First-principles data

formula  case  functional  remark  segregation energy from a substitutional site in bulk NiAl (negative if bound) (most stable site) [eV]
Ag substituting for Al at the Σ3 (112)[1-10] symmetric tilt grain boundary in CsCl-type NiAl  one solute atom per 0.80 nm²  RPBE  not checked against measurements  -0.35